- MgMn₂N₂ (space group C2/m): r2SCAN+rVV10 formation energy -0.8 eV atom⁻¹
- Ta₄Os₄Rh (space group I4/mmm): DFT (PBE) formation energy -0.1 eV atom⁻¹